{"compound": "rutile GeO2", "space_group": "P4_2/mnm", "system": "+0.5% biaxial strain in the (001) plane", "method": "PET-OMat-S (machine-learned potential)", "E(ε) − E(0) [meV per atom]": 0.456, "⟨σ_∥⟩ (tension positive) [GPa]": 1.475}
{"compound": "In2GaAlN4", "space_group": "Pm", "system": "+3% biaxial strain in the (010) plane, other dimensions held", "method": "DFT (PBE)", "E(ε) − E(0) [meV per atom]": 25.66, "⟨σ_∥⟩ (tension positive) [GPa]": 9.583}
{"compound": "ordered In0.375Ga0.5Al0.125As", "space_group": "Pm", "system": "+2% biaxial strain in the (001) plane", "method": "DFT (PBE)", "E(ε) − E(0) [meV per atom]": 6.936, "⟨σ_∥⟩ (tension positive) [GPa]": 2.155}
{"compound": "MnP-type FeAs", "system": "+1.6% biaxial strain in the (001) plane", "method": "MACE-MPA-0 (machine-learned potential)", "E(ε) − E(0) [meV per atom]": 4.982, "⟨σ_∥⟩ (tension positive) [GPa]": 3.574}
{"compound": "Li6O2ClBr", "space_group": "P4/mmm", "system": "+3.6% uniaxial strain along [001]", "method": "DFT-LDA", "E(ε) − E(0) [meV per atom]": 3.720, "σ (uniaxial, tension positive) [GPa]": 2.813}
{"compound": "MgI2O6", "space_group": "P21", "system": "+4.5% shear strain between [010] and [001]", "method": "DFT (PBE)", "E(ε) − E(0) [meV per atom]": 2.435, "stress in shear [GPa]": 1.094}
{"compound": "ordered W0.5Mo0.5N", "space_group": "Pmc2_1", "system": "-2.4% biaxial strain in the (010) plane, other dimensions held", "method": "PET-MAD-S 1.6 (machine-learned potential)", "E(ε) − E(0) [meV per atom]": 27.52, "⟨σ_∥⟩ (tension positive) [GPa]": -19.34}
{"compound": "CsAu3O2", "space_group": "P-3m1", "system": "-1.5% biaxial strain in the (10-10) plane", "method": "PET-MAD-S 1.6 (machine-learned potential)", "remark": "doubtful: it relaxed to a cell whose proportions differ from the given one's by over 8%", "E(ε) − E(0) [meV per atom]": -0.096, "⟨σ_∥⟩ (tension positive) [GPa]": -0.134}
{"compound": "33R-SiC", "space_group": "R3m", "system": "-0.5% uniaxial strain along [1-100]", "method": "PET-MAD-S 1.6+D3(BJ) (machine-learned potential)", "E(ε) − E(0) [meV per atom]": 0.327, "σ (uniaxial, tension positive) [GPa]": -2.110}
{"compound": "CuAu-ordered GaAs0.5Sb0.5", "system": "-0.5% uniaxial strain along [001]", "method": "DFT (PBE)", "E(ε) − E(0) [meV per atom]": 0.136, "σ (uniaxial, tension positive) [GPa]": -0.310}
{"compound": "VFe2Al", "space_group": "Fm-3m", "system": "-3% uniaxial strain along [001]", "method": "PET-OMat-S (machine-learned potential)", "E(ε) − E(0) [meV per atom]": 11.90, "σ (uniaxial, tension positive) [GPa]": -11.21}
{"compound": "ordered Hf0.25Zr0.75O2", "space_group": "P-4m2", "system": "+2.25% shear strain between [001] and [110]", "method": "MACE-MPA-0 (machine-learned potential)", "E(ε) − E(0) [meV per atom]": -1.232, "stress in shear [GPa]": -0.221}